Calculated properties

Nb2O5 (space group Pbam) by PBE → lattice constant a 5.737 Å, b 12.15 Å, c lattice constant 3.588 Å